compound, space group, system, method, density of states within about 0.4 eV of the Fermi level [states/eV per atom]
Sn₂GaCuO₆, No. 146, "bismuth replacing tin (site 2 of 2), 1 in 8", BEEF-vdW, 0.472